First-principles data

Task: estimate the r2SCAN+rVV10 result for an unsupported 4-cation-layer HfO2 (110) slab cleaved from the centrosymmetric orthorhombic Pbcn phase (indexed with a = 4.9 Å, b = 5.7 Å, c = 5.2 Å, coverage of 2 H2O per 39 Å² on each surface) (remark: not checked against measurements; sensitive to the arrangement of H; the k-mesh can miss a band edge).
Answer: ionisation energy (mean of both faces) 7.45 eV, electron affinity (mean of both faces) 1.92 eV and calculated band gap (counting any surface states) 5.52 eV

Task: estimate the one-shot HSE06 on r2SCAN+rVV10 orbitals and geometries result for a free-standing (001) film of 6 cation layers cut from polar orthorhombic (Pca21) Hf0.5Zr0.5O2 (polar axis c, Hf and Zr in alternate planes, with 1 × (NH2⁻ added on the positive face and H⁺ added on the negative face) per 26 Å² cell) (remark: not checked against measurements; sensitive to the arrangement of H; the k-mesh can miss a band edge).
Answer: ionisation energy (polarization's positive face) 5.91 eV, ionisation energy (polarization's negative face) 7.14 eV, electron affinity (polarization's positive face) 1.14 eV, electron affinity (polarization's negative face) 2.36 eV and calculated band gap (counting any surface states) 4.77 eV

Q: What does one-shot HSE06 on r2SCAN+rVV10 orbitals and geometries give for a free-standing (100) film of 6 cation layers cut from polar orthorhombic (Pca21) ZrO2 (polar axis c, 1×2 cell, bare, doped with 2 N for O and 1 O vacancy per 51 Å² cell, dopants in the outermost cation layer) (remark: not checked against measurements; the doped film is only metastable; the k-mesh can miss a band edge)?
A: The ionisation energy (face near the dopants) is 7.28 eV, the ionisation energy (far face) is 7.86 eV, the electron affinity (face near the dopants) is 3.00 eV, the electron affinity (far face) is 3.58 eV and the calculated band gap (counting any surface states) is 4.28 eV.

Task: estimate the HSE06 on r2SCAN+rVV10 geometries result for a free-standing (112)-oriented anatase TiO2 film (I41/amd, 3 cation layers thick) (before adsorption) (remark: this method missed its lab check; the k-mesh can miss a band edge).
Answer: ionisation energy (from the bulk band edge, mean of both faces) 8.95 eV